Relaxed structures from a DFT study of W at the coincidence interface of Cu(111) with C-terminated 3C-SiC(-1-1-1)

They can include metastable forms and reference structures, such as a clean host or a free molecule. Learned potentials proposed many of the starting structures, and made any amorphous part.

A periodic cell (C36Cu90Si36W), relaxed in r2SCAN with the first 31 atoms held:
163
Lattice="8.8487 2.1895 0 -6.3205 6.5684 0 0 0 24.6943" pbc="T T T"
C 0.001 0.001 20.831
C 5.888 1.471 20.833
C -2.095 2.19 20.832
C 0.859 2.926 20.833
C 3.794 3.65 20.831
C -1.263 5.11 20.837
C 1.683 5.849 20.832
C 4.634 6.554 20.833
C -3.376 7.291 20.832
Si -0.4 1.711 21.481
Si 2.542 2.426 21.503
Si 5.48 3.178 21.503
Si -2.523 3.886 21.495
Si 0.427 4.63 21.495
Si 3.36 5.346 21.503
Si -4.638 6.063 21.481
Si -1.692 6.813 21.495
Si 1.25 7.556 21.481
Cu 0.001 0.001 23.526
Cu -1.202 2.199 23.702
Cu 1.297 2.203 23.661
Cu 3.759 2.185 23.695
Cu 6.296 2.212 23.661
Cu 2.542 4.413 23.695
Cu 5.08 4.353 23.695
Cu -3.814 6.512 23.702
Cu 3.789 6.536 23.661
Cu 1.228 6.618 23.702
Cu -2.509 4.327 23.794
Cu 0.038 4.422 23.794
Cu -1.317 6.581 23.794
Cu 0.055 1.429 1.048
Cu 1.301 8.025 1.049
Cu 2.577 1.425 1.09
Cu 5.098 1.459 1.112
Cu -1.214 3.625 1.117
Cu 1.319 3.615 1.104
Cu 3.83 3.627 1.109
Cu 6.364 3.642 1.088
Cu -5.033 5.804 1.051
Cu -2.499 5.807 1.122
Cu 0.034 5.831 1.121
Cu 2.551 5.814 1.086
Cu 5.076 5.808 1.114
Cu 1.34 0.678 3.131
Cu 0.082 2.865 3.147
Cu 7.664 2.878 3.13
Cu 2.596 7.257 3.129
Cu -2.457 2.877 3.162
Cu 2.61 2.866 3.162
Cu 5.134 2.889 3.165
Cu -3.731 5.064 3.157
Cu -1.19 5.065 3.169
Cu 1.338 5.061 3.157
Cu 3.853 5.064 3.166
Cu -2.448 7.258 3.166
Cu 0.079 7.269 3.155
Cu -1.152 2.12 5.205
Cu 1.381 2.112 5.21
Cu 3.911 2.127 5.227
Cu 6.432 2.133 5.214
Cu -2.424 4.318 5.211
Cu 0.115 4.306 5.21
Cu 2.635 4.305 5.224
Cu 5.158 4.322 5.224
Cu -6.209 6.503 5.198
Cu -3.678 6.509 5.214
Cu -1.144 6.511 5.218
Cu 1.38 6.503 5.206
Cu 3.895 6.508 5.212
Cu 0.145 1.368 7.265
Cu 2.689 1.375 7.295
Cu 5.209 1.382 7.297
Cu 1.415 3.538 7.284
Cu -1.124 3.56 7.251
Cu 3.932 3.557 7.303
Cu 6.45 3.571 7.277
Cu 0.157 5.745 7.265
Cu 2.672 5.746 7.271
Cu -4.908 5.762 7.263
Cu -2.369 5.767 7.272
Cu 5.193 5.763 7.272
Cu 1.41 7.945 7.258
Cu 1.425 0.636 9.336
Cu -2.367 2.842 9.319
Cu 0.146 2.798 9.322
Cu 7.736 2.815 9.316
Cu -3.6 5.044 9.316
Cu -1.07 4.989 9.311
Cu 1.456 4.958 9.327
Cu 3.978 5.027 9.341
Cu 0.211 7.158 9.324
Cu 2.714 7.197 9.326
Cu 2.735 2.786 9.428
Cu 5.221 2.816 9.404
Cu -2.317 7.209 9.401
Cu 1.538 6.355 11.347
Cu -6.19 6.474 11.34
Cu 6.519 1.974 11.35
Cu -1.169 2.071 11.377
Cu 1.354 2.134 11.396
Cu 0.197 4.204 11.404
Cu -2.293 4.332 11.39
Cu 2.796 4.289 11.41
Cu 5.322 4.321 11.414
Cu -1.01 6.337 11.388
Cu -3.646 6.497 11.366
Cu 4.08 6.515 11.358
W 4.004 2.04 11.748
C 3.757 3.639 13.247
C -1.285 5.127 13.242
C 2.955 0.776 13.278
C 5.811 1.506 13.264
C 8.811 2.221 13.314
C 0.786 2.939 13.27
C -4.231 4.409 13.294
C 6.702 4.416 13.264
C 1.651 5.85 13.291
Si -0.467 1.724 13.889
Si 2.428 2.465 13.931
Si 5.479 3.214 13.919
Si -2.549 3.919 13.893
Si 0.39 4.643 13.894
Si 3.339 5.392 13.872
Si -4.674 6.107 13.874
Si -1.701 6.793 13.922
Si 1.229 7.565 13.851
C -0.448 1.722 15.795
C 2.509 2.447 15.805
C 5.451 3.182 15.8
C -2.543 3.913 15.793
C 0.401 4.634 15.794
C 3.355 5.36 15.775
C -4.647 6.106 15.78
C -1.701 6.823 15.805
C 1.229 7.558 15.769
Si 1.235 1.226 16.422
Si 4.197 1.957 16.428
Si 7.146 2.688 16.418
Si -0.861 3.421 16.428
Si 2.088 4.159 16.423
Si 5.039 4.89 16.422
Si -2.971 5.607 16.427
Si -0.013 6.337 16.425
Si 2.928 7.073 16.394
C 1.253 1.225 18.31
C 4.199 1.954 18.313
C 7.151 2.684 18.308
C -0.849 3.417 18.316
C 2.099 4.148 18.311
C 5.048 4.874 18.311
C -2.962 5.602 18.314
C -0.012 6.336 18.313
C 2.937 7.065 18.294
Si 2.937 0.733 18.943
Si 5.887 1.471 18.943
Si -2.11 2.199 18.942
Si 8.838 2.196 18.932
Si 0.839 2.929 18.943
Si 3.784 3.658 18.943
Si -1.273 5.117 18.949
Si 1.675 5.852 18.94
Si 4.622 6.573 18.94

A periodic cell (C36Cu90Si36W), relaxed in r2SCAN with the first 31 atoms held:
163
Lattice="8.8487 2.1895 0 -6.3205 6.5684 0 0 0 24.6943" pbc="T T T"
C 0.001 0.001 20.831
C 5.888 1.471 20.833
C -2.095 2.19 20.832
C 0.859 2.926 20.833
C 3.794 3.65 20.831
C -1.263 5.11 20.837
C 1.683 5.849 20.832
C 4.634 6.554 20.833
C -3.376 7.291 20.832
Si -0.4 1.711 21.481
Si 2.542 2.426 21.503
Si 5.48 3.178 21.503
Si -2.523 3.886 21.495
Si 0.427 4.63 21.495
Si 3.36 5.346 21.503
Si -4.638 6.063 21.481
Si -1.692 6.813 21.495
Si 1.25 7.556 21.481
Cu 0.001 0.001 23.526
Cu -1.202 2.199 23.702
Cu 1.297 2.203 23.661
Cu 3.759 2.185 23.695
Cu 6.296 2.212 23.661
Cu 2.542 4.413 23.695
Cu 5.08 4.353 23.695
Cu -3.814 6.512 23.702
Cu 3.789 6.536 23.661
Cu 1.228 6.618 23.702
Cu -2.509 4.327 23.794
Cu 0.038 4.422 23.794
Cu -1.317 6.581 23.794
Cu 0.05 1.468 1.047
Cu 1.298 8.062 1.046
Cu 2.573 1.461 1.087
Cu 5.092 1.495 1.106
Cu -1.217 3.661 1.117
Cu 1.316 3.651 1.104
Cu 3.827 3.663 1.106
Cu 6.36 3.68 1.087
Cu -5.037 5.841 1.052
Cu -2.502 5.843 1.116
Cu 2.548 5.849 1.083
Cu 5.07 5.843 1.112
Cu 0.031 5.867 1.116
Cu 1.331 0.75 3.126
Cu 0.075 2.934 3.148
Cu 7.656 2.95 3.126
Cu -3.735 5.133 3.148
Cu 0.072 7.339 3.146
Cu 2.589 7.324 3.125
Cu -2.466 2.947 3.16
Cu 2.603 2.934 3.158
Cu 5.128 2.957 3.159
Cu -1.196 5.134 3.162
Cu 1.328 5.129 3.154
Cu 3.845 5.131 3.162
Cu -2.455 7.325 3.158
Cu 0.1 0.035 5.188
Cu -1.166 2.228 5.204
Cu 1.367 2.219 5.208
Cu 3.902 2.224 5.217
Cu 6.428 2.237 5.208
Cu -2.43 4.419 5.209
Cu 0.099 4.409 5.212
Cu 2.621 4.405 5.216
Cu 5.149 4.423 5.22
Cu -3.693 6.608 5.197
Cu -1.152 6.608 5.205
Cu 1.365 6.604 5.2
Cu 3.889 6.609 5.197
Cu -4.922 5.893 7.248
Cu 2.665 5.88 7.248
Cu 0.122 1.505 7.257
Cu 2.664 1.504 7.267
Cu 5.204 1.512 7.272
Cu -1.14 3.698 7.278
Cu 1.388 3.682 7.277
Cu 3.92 3.694 7.278
Cu 6.447 3.708 7.275
Cu -2.384 5.898 7.254
Cu 0.142 5.88 7.272
Cu 5.184 5.902 7.267
Cu 1.404 8.073 7.255
Cu 1.406 0.788 9.315
Cu 2.682 2.945 9.335
Cu -2.405 3.009 9.34
Cu 7.725 2.971 9.32
Cu 1.454 5.131 9.331
Cu -3.614 5.219 9.312
Cu 3.967 5.175 9.323
Cu 0.205 7.346 9.325
Cu 2.722 7.349 9.306
Cu -2.338 7.375 9.329
Cu 0.123 2.973 9.361
Cu 5.218 2.986 9.351
Cu -1.083 5.181 9.353
Cu 0.144 0.039 11.341
Cu 1.556 6.59 11.338
Cu -1.189 2.233 11.37
Cu 1.39 2.232 11.375
Cu 6.484 2.186 11.396
Cu 2.817 4.41 11.378
Cu -2.33 4.536 11.394
Cu -3.6 6.744 11.361
Cu -1.045 6.703 11.402
Cu 4.095 6.668 11.353
Cu 3.961 2.293 11.455
Cu 5.278 4.441 11.47
W 0.228 4.451 11.545
C 3.773 3.64 13.228
C -1.241 5.079 13.238
C 2.919 0.73 13.294
C 0.789 2.954 13.274
C 6.705 4.364 13.258
C 1.611 5.777 13.265
C 4.618 6.566 13.296
C -0.456 8.014 13.256
C 2.499 8.74 13.32
Si -0.461 1.689 13.88
Si 2.499 2.445 13.874
Si 5.45 3.144 13.871
Si -2.548 3.87 13.89
Si 3.345 5.334 13.855
Si -4.663 6.076 13.884
Si -1.706 6.807 13.881
Si 1.223 7.521 13.871
Si 0.403 4.616 14.043
C -0.445 1.699 15.789
C 2.505 2.432 15.78
C 5.456 3.154 15.777
C -2.542 3.887 15.789
C 3.348 5.343 15.772
C -4.652 6.076 15.794
C -1.702 6.798 15.784
C 1.24 7.525 15.783
C 0.397 4.613 15.875
Si 1.244 1.21 16.411
Si 4.193 1.938 16.407
Si 7.144 2.665 16.407
Si -0.874 3.385 16.446
Si 2.106 4.126 16.438
Si 5.037 4.858 16.406
Si -2.97 5.588 16.419
Si -0.024 6.335 16.444
Si 2.932 7.049 16.408
C 1.254 1.214 18.306
C 4.199 1.941 18.304
C 7.152 2.671 18.304
C -0.852 3.4 18.326
C 2.102 4.135 18.321
C 5.048 4.859 18.303
C -2.96 5.588 18.311
C -0.015 6.328 18.325
C 2.939 7.05 18.304
Si 5.885 1.464 18.942
Si 0.84 2.915 18.944
Si 3.787 3.645 18.941
Si 6.735 4.373 18.942
Si 1.675 5.842 18.943
Si 4.624 6.56 18.937
Si -3.383 7.29 18.938
Si 2.519 8.754 18.929
Si -1.276 5.106 18.951

A periodic cell (C36Cu90Si36W), relaxed in r2SCAN with the first 31 atoms held:
163
Lattice="8.8487 2.1895 0 -6.3205 6.5684 0 0 0 24.6943" pbc="T T T"
C 0.001 0.001 20.831
C 5.888 1.471 20.833
C -2.095 2.19 20.832
C 0.859 2.926 20.833
C 3.794 3.65 20.831
C -1.263 5.11 20.837
C 1.683 5.849 20.832
C 4.634 6.554 20.833
C -3.376 7.291 20.832
Si -0.4 1.711 21.481
Si 2.542 2.426 21.503
Si 5.48 3.178 21.503
Si -2.523 3.886 21.495
Si 0.427 4.63 21.495
Si 3.36 5.346 21.503
Si -4.638 6.063 21.481
Si -1.692 6.813 21.495
Si 1.25 7.556 21.481
Cu 0.001 0.001 23.526
Cu -1.202 2.199 23.702
Cu 1.297 2.203 23.661
Cu 3.759 2.185 23.695
Cu 6.296 2.212 23.661
Cu 2.542 4.413 23.695
Cu 5.08 4.353 23.695
Cu -3.814 6.512 23.702
Cu 3.789 6.536 23.661
Cu 1.228 6.618 23.702
Cu -2.509 4.327 23.794
Cu 0.038 4.422 23.794
Cu -1.317 6.581 23.794
Cu 0.034 1.369 1.043
Cu 2.558 1.366 1.092
Cu 5.076 1.403 1.117
Cu -1.234 3.566 1.115
Cu 1.296 3.556 1.104
Cu 3.808 3.567 1.105
Cu 6.341 3.582 1.089
Cu -5.053 5.747 1.052
Cu -2.518 5.75 1.124
Cu 5.055 5.749 1.107
Cu 0.011 5.776 1.119
Cu 2.529 5.756 1.093
Cu 1.278 7.968 1.055
Cu 1.299 0.568 3.13
Cu 0.041 2.75 3.146
Cu 7.624 2.767 3.132
Cu 2.555 7.148 3.137
Cu -2.498 2.766 3.159
Cu 2.568 2.756 3.162
Cu 5.092 2.778 3.167
Cu 1.293 4.949 3.158
Cu -3.771 4.952 3.158
Cu -1.229 4.954 3.166
Cu 3.815 4.95 3.16
Cu -2.489 7.147 3.171
Cu 0.036 7.157 3.156
Cu -1.213 1.955 5.21
Cu 1.319 1.951 5.212
Cu 3.846 1.963 5.229
Cu 6.373 1.967 5.211
Cu 0.049 4.137 5.213
Cu 2.569 4.144 5.22
Cu -2.479 4.152 5.21
Cu 5.1 4.154 5.225
Cu -3.739 6.344 5.215
Cu -1.204 6.339 5.217
Cu 1.313 6.34 5.208
Cu 3.832 6.338 5.207
Cu 2.582 8.534 5.205
Cu 0.07 1.155 7.287
Cu 2.598 1.16 7.297
Cu -1.199 3.331 7.28
Cu 1.32 3.327 7.288
Cu 3.836 3.348 7.295
Cu 6.376 3.35 7.276
Cu -4.985 5.541 7.26
Cu -2.45 5.539 7.268
Cu 0.075 5.524 7.269
Cu 2.586 5.531 7.27
Cu 5.114 5.546 7.263
Cu -1.19 7.731 7.275
Cu 1.337 7.73 7.256
Cu 7.627 2.544 9.325
Cu 5.108 2.566 9.338
Cu -1.152 4.709 9.324
Cu 1.364 4.713 9.341
Cu 6.367 4.75 9.329
Cu -3.687 4.754 9.313
Cu 3.867 4.763 9.336
Cu -2.406 6.915 9.334
Cu 0.108 6.909 9.326
Cu 2.62 6.932 9.313
Cu 1.351 0.344 9.366
Cu 0.081 2.504 9.412
Cu 2.569 2.512 9.422
Cu 6.317 1.707 11.344
Cu 1.453 6.102 11.349
Cu 2.527 8.324 11.323
Cu 3.888 1.709 11.405
Cu -1.322 1.772 11.375
Cu 0.147 3.93 11.419
Cu -2.384 3.954 11.4
Cu 2.732 3.962 11.416
Cu 5.114 3.981 11.434
Cu -1.098 6.04 11.378
Cu -3.629 6.101 11.39
Cu 3.979 6.237 11.372
W 1.295 1.666 11.713
C 2.893 0.843 13.219
C 0.048 0.133 13.294
C 5.891 1.553 13.297
C -2.125 2.275 13.262
C 0.828 3.008 13.283
C 3.8 3.762 13.275
C -4.204 4.475 13.282
C -1.274 5.183 13.258
C 1.693 5.931 13.317
Si -1.69 6.901 13.85
Si -0.475 1.792 13.928
Si 2.572 2.567 13.925
Si 5.475 3.244 13.894
Si -2.537 3.971 13.901
Si 0.417 4.742 13.9
Si 3.377 5.454 13.891
Si -4.633 6.143 13.923
Si 1.269 7.64 13.851
C -0.427 1.767 15.809
C 2.518 2.493 15.798
C 5.47 3.225 15.795
C -2.527 3.949 15.797
C 0.415 4.681 15.79
C 3.372 5.415 15.798
C -4.629 6.142 15.807
C -1.703 6.872 15.762
C 1.269 7.615 15.774
Si 1.258 1.268 16.428
Si 4.214 1.999 16.418
Si 7.154 2.73 16.424
Si -0.846 3.468 16.433
Si 2.103 4.206 16.424
Si 5.054 4.923 16.427
Si -2.947 5.647 16.425
Si -0.004 6.392 16.399
Si 2.945 7.112 16.42
C 1.263 1.251 18.313
C 4.207 1.978 18.307
C 7.161 2.711 18.312
C -0.839 3.442 18.318
C 2.106 4.173 18.311
C 5.058 4.897 18.315
C -2.949 5.625 18.313
C -0.006 6.366 18.297
C 2.948 7.091 18.311
Si -0.003 0.03 18.937
Si 2.947 0.753 18.943
Si 5.894 1.494 18.94
Si -2.103 2.221 18.945
Si 0.847 2.951 18.945
Si 3.792 3.68 18.942
Si -4.217 4.404 18.943
Si -1.263 5.141 18.947
Si 1.679 5.876 18.939

A periodic cell (C36Cu90Si36W), relaxed in r2SCAN with the first 31 atoms held:
163
Lattice="8.8487 2.1895 0 -6.3205 6.5684 0 0 0 24.6943" pbc="T T T"
C 0.001 0.001 20.831
C 5.888 1.471 20.833
C -2.095 2.19 20.832
C 0.859 2.926 20.833
C 3.794 3.65 20.831
C -1.263 5.11 20.837
C 1.683 5.849 20.832
C 4.634 6.554 20.833
C -3.376 7.291 20.832
Si -0.4 1.711 21.481
Si 2.542 2.426 21.503
Si 5.48 3.178 21.503
Si -2.523 3.886 21.495
Si 0.427 4.63 21.495
Si 3.36 5.346 21.503
Si -4.638 6.063 21.481
Si -1.692 6.813 21.495
Si 1.25 7.556 21.481
Cu 0.001 0.001 23.526
Cu -1.202 2.199 23.702
Cu 1.297 2.203 23.661
Cu 3.759 2.185 23.695
Cu 6.296 2.212 23.661
Cu 2.542 4.413 23.695
Cu 5.08 4.353 23.695
Cu -3.814 6.512 23.702
Cu 3.789 6.536 23.661
Cu 1.228 6.618 23.702
Cu -2.509 4.327 23.794
Cu 0.038 4.422 23.794
Cu -1.317 6.581 23.794
Cu 0.02 1.453 1.046
Cu -5.07 5.829 1.046
Cu 1.264 8.049 1.046
Cu 2.541 1.448 1.081
Cu 5.06 1.484 1.105
Cu -1.247 3.649 1.116
Cu 1.284 3.639 1.104
Cu 3.795 3.651 1.104
Cu 6.33 3.667 1.082
Cu -2.534 5.83 1.116
Cu 2.513 5.838 1.081
Cu 5.04 5.831 1.105
Cu -0.002 5.854 1.116
Cu 1.273 0.723 3.121
Cu 0.016 2.911 3.143
Cu 2.542 2.908 3.15
Cu 5.072 2.936 3.15
Cu 7.597 2.927 3.121
Cu -3.798 5.108 3.145
Cu 0.01 7.314 3.144
Cu 2.527 7.303 3.122
Cu -2.525 2.925 3.155
Cu -1.257 5.11 3.162
Cu 1.269 5.106 3.153
Cu 3.783 5.112 3.151
Cu -2.516 7.301 3.154
Cu 0.011 0.003 5.181
Cu -1.253 2.192 5.198
Cu 1.28 2.179 5.199
Cu 3.819 2.194 5.201
Cu 6.34 2.201 5.197
Cu -2.525 4.387 5.205
Cu 0.009 4.371 5.206
Cu 2.534 4.366 5.203
Cu 5.056 4.393 5.202
Cu -3.78 6.569 5.198
Cu -1.245 6.572 5.205
Cu 1.274 6.57 5.198
Cu 3.789 6.573 5.199
Cu 0.007 1.456 7.249
Cu 2.569 1.466 7.247
Cu 6.316 3.671 7.248
Cu -5.045 5.849 7.249
Cu 2.534 5.814 7.247
Cu 1.287 8.028 7.249
Cu 5.096 1.466 7.261
Cu 1.271 3.627 7.262
Cu 3.806 3.65 7.272
Cu -1.268 3.653 7.265
Cu 0.023 5.824 7.264
Cu -2.504 5.855 7.264
Cu 5.052 5.859 7.263
Cu 1.301 0.766 9.287
Cu -0.04 2.908 9.316
Cu 2.551 2.915 9.336
Cu 5.073 2.931 9.335
Cu 7.561 2.924 9.287
Cu -2.569 2.96 9.334
Cu 1.277 5.043 9.335
Cu -1.246 5.112 9.333
Cu 3.8 5.106 9.336
Cu -3.76 5.168 9.316
Cu -2.451 7.332 9.335
Cu 0.058 7.26 9.317
Cu 2.564 7.265 9.288
Cu 6.301 2.04 11.361
Cu -1.418 2.143 11.36
Cu 1.161 2.297 11.362
Cu -2.492 4.444 11.417
Cu -0.044 4.368 11.418
Cu 1.406 6.449 11.359
Cu -1.206 6.528 11.419
W -6.307 6.57 11.404
Cu 3.958 6.619 11.362
Cu -3.737 6.744 11.36
Cu 3.798 2.23 11.45
Cu 2.58 4.372 11.45
Cu 5.047 4.359 11.452
C 3.796 3.651 13.23
C -1.26 5.111 13.226
C 2.962 0.738 13.293
C -2.113 2.195 13.29
C 0.844 2.919 13.289
C -4.21 4.384 13.291
C 1.691 5.83 13.291
C -0.414 8.028 13.288
C 0.004 0.002 13.38
Si -0.434 1.741 13.913
Si 2.531 2.439 13.877
Si 5.478 3.161 13.877
Si -2.522 3.897 13.894
Si 0.422 4.625 13.894
Si 3.379 5.352 13.878
Si -4.592 6.08 13.914
Si -1.68 6.81 13.894
Si 1.246 7.511 13.912
C -0.423 1.71 15.805
C 2.534 2.438 15.784
C 5.476 3.165 15.784
C -2.523 3.901 15.795
C 0.418 4.622 15.795
C 3.375 5.349 15.785
C -4.626 6.085 15.806
C -1.678 6.809 15.795
C 1.265 7.538 15.805
Si 1.27 1.223 16.419
Si 4.216 1.948 16.414
Si 7.16 2.678 16.419
Si -0.842 3.411 16.43
Si 2.11 4.138 16.414
Si 5.06 4.867 16.414
Si -2.943 5.598 16.43
Si 0.002 6.324 16.43
Si 2.955 7.052 16.419
C 1.267 1.219 18.311
C 4.213 1.946 18.309
C 7.164 2.677 18.311
C -0.838 3.409 18.318
C 2.11 4.141 18.309
C 5.062 4.865 18.309
C -2.947 5.593 18.318
C 0 6.328 18.318
C 2.953 7.055 18.311
Si 0.002 0.001 18.931
Si 5.897 1.465 18.94
Si -2.1 2.191 18.94
Si 0.851 2.922 18.941
Si 3.795 3.651 18.938
Si 1.685 5.843 18.94
Si 4.636 6.564 18.941
Si -3.371 7.296 18.94
Si -1.262 5.11 18.95

A periodic cell (C36Cu90Si36W), relaxed in r2SCAN with the first 31 atoms held:
163
Lattice="8.8487 2.1895 0 -6.3205 6.5684 0 0 0 24.6943" pbc="T T T"
C 0.001 0.001 20.831
C 5.888 1.471 20.833
C -2.095 2.19 20.832
C 0.859 2.926 20.833
C 3.794 3.65 20.831
C -1.263 5.11 20.837
C 1.683 5.849 20.832
C 4.634 6.554 20.833
C -3.376 7.291 20.832
Si -0.4 1.711 21.481
Si 2.542 2.426 21.503
Si 5.48 3.178 21.503
Si -2.523 3.886 21.495
Si 0.427 4.63 21.495
Si 3.36 5.346 21.503
Si -4.638 6.063 21.481
Si -1.692 6.813 21.495
Si 1.25 7.556 21.481
Cu 0.001 0.001 23.526
Cu -1.202 2.199 23.702
Cu 1.297 2.203 23.661
Cu 3.759 2.185 23.695
Cu 6.296 2.212 23.661
Cu 2.542 4.413 23.695
Cu 5.08 4.353 23.695
Cu -3.814 6.512 23.702
Cu 3.789 6.536 23.661
Cu 1.228 6.618 23.702
Cu -2.509 4.327 23.794
Cu 0.038 4.422 23.794
Cu -1.317 6.581 23.794
Cu -5.092 5.903 1.046
Cu 1.246 8.122 1.044
Cu 0 1.532 1.054
Cu 2.519 1.525 1.086
Cu 5.043 1.558 1.096
Cu -1.266 3.723 1.122
Cu 1.264 3.714 1.108
Cu 3.776 3.728 1.106
Cu 6.31 3.742 1.089
Cu -2.558 5.904 1.118
Cu -0.02 5.925 1.116
Cu 2.495 5.911 1.087
Cu 5.018 5.907 1.11
Cu 1.232 0.866 3.127
Cu 7.559 3.069 3.129
Cu -2.552 7.445 3.147
Cu 2.488 7.445 3.127
Cu -0.025 7.453 3.141
Cu -2.565 3.068 3.162
Cu -0.024 3.055 3.155
Cu 2.503 3.056 3.153
Cu 5.031 3.074 3.156
Cu -3.84 5.248 3.151
Cu 1.231 5.246 3.16
Cu -1.299 5.252 3.165
Cu 3.747 5.252 3.162
Cu -0.046 0.21 5.195
Cu -1.309 2.405 5.209
Cu 1.221 2.396 5.204
Cu 3.751 2.404 5.201
Cu 6.287 2.406 5.2
Cu -2.587 4.594 5.216
Cu -0.051 4.586 5.212
Cu 2.479 4.583 5.222
Cu 5.006 4.595 5.218
Cu -3.836 6.782 5.19
Cu -1.302 6.781 5.2
Cu 1.219 6.776 5.208
Cu 3.733 6.778 5.211
Cu 2.47 1.744 7.249
Cu 5.007 1.745 7.239
Cu -5.111 6.119 7.25
Cu -0.06 1.734 7.257
Cu -1.34 3.931 7.273
Cu 1.188 3.926 7.273
Cu 3.73 3.925 7.277
Cu 6.265 3.932 7.27
Cu -2.588 6.132 7.256
Cu -0.06 6.109 7.277
Cu 2.462 6.103 7.286
Cu 4.982 6.121 7.283
Cu 1.217 8.3 7.268
Cu 1.208 1.09 9.313
Cu 3.729 1.126 9.301
Cu 7.531 3.248 9.326
Cu -0.119 3.262 9.324
Cu 2.423 3.272 9.324
Cu 4.994 3.275 9.321
Cu -3.851 5.485 9.323
Cu -1.376 5.469 9.328
Cu -0.069 7.643 9.312
Cu 2.487 7.612 9.336
Cu -2.629 3.277 9.355
Cu 3.715 5.42 9.357
Cu 1.163 5.457 9.397
Cu -0.001 0.398 11.331
Cu -3.794 7.069 11.349
Cu -1.423 2.522 11.376
Cu 1.095 2.645 11.35
Cu 6.205 2.625 11.376
Cu 3.67 2.703 11.382
Cu -0.212 4.78 11.387
Cu 2.397 4.797 11.439
Cu -1.357 7.038 11.358
Cu 3.819 6.961 11.367
Cu -2.602 4.805 11.456
Cu 4.952 4.787 11.505
W 1.205 7.042 11.536
C 4.672 6.509 13.246
C -0.328 7.924 13.218
C 0.865 2.854 13.318
C 3.822 3.59 13.262
C 6.756 4.319 13.271
C -1.243 5.041 13.256
C 1.702 5.792 13.283
C -3.333 7.246 13.299
C 2.524 8.653 13.307
Si -0.411 1.635 13.868
Si 2.55 2.376 13.882
Si 5.519 3.092 13.863
Si -2.501 3.825 13.885
Si 0.432 4.552 13.9
Si 3.411 5.303 13.885
Si -4.603 6.019 13.865
Si -1.655 6.741 13.885
Si 1.305 7.494 14.033
C -0.409 1.652 15.786
C 2.549 2.393 15.791
C 5.5 3.105 15.772
C -2.51 3.849 15.786
C 0.434 4.58 15.798
C 3.392 5.307 15.783
C -4.616 6.036 15.782
C -1.66 6.769 15.786
C 1.28 7.487 15.869
Si 1.281 1.176 16.408
Si 4.228 1.903 16.415
Si 7.177 2.646 16.436
Si -0.827 3.359 16.417
Si 2.123 4.093 16.417
Si 5.078 4.817 16.407
Si -2.933 5.554 16.413
Si 0.003 6.27 16.448
Si 2.987 7.008 16.436
C 1.275 1.192 18.305
C 4.222 1.921 18.309
C 7.172 2.653 18.32
C -0.829 3.381 18.311
C 2.119 4.116 18.309
C 5.071 4.835 18.304
C -2.939 5.568 18.308
C 0.005 6.301 18.327
C 2.965 7.029 18.319
Si 0.858 2.898 18.938
Si 3.802 3.627 18.939
Si 6.756 4.36 18.942
Si -1.257 5.084 18.949
Si 1.693 5.82 18.945
Si 4.648 6.54 18.941
Si -3.364 7.272 18.938
Si -0.418 8.011 18.945
Si 2.54 8.738 18.935
